First-principles data

According to DFT-LDA, Ta2WC3 (I4/mmm) has a N(E) within ~0.2 eV of EF of 0.380 states/eV per atom.

At the HISS level, a (110)-cut slab of CuHfSc2 (about 9 Å thick (on the ordered crystal's own axes), with Au for the outermost Cu) shows a N(E) within ~0.2 eV of EF of 0.762 states/eV per atom.